Y4Co3Zn intermetallic in Pmm2, No. 25, -1% (010) biaxial strain | DFT (PBEsol) | largest Y–ligand distance in the first coordination shell 3.128 angstrom | ε_zz (z normal to the (010) plane) 1.341 %